Computed values

Compound	Space group	Functional	Remark	Result
trigonal PdPtSbBi	P3m1, trigonal	GGA-PBEsol	-	density of states within about 0.2 eV of the Fermi energy 0.530 states/eV per atom; average electron speed at the Fermi level 7.233 10⁵ m/s
trigonal ZrMoN2	P-3m1, trigonal	r²SCAN+D3(BJ)	doubtful	density of states within about 0.2 eV of the Fermi energy 0.304 states/eV per atom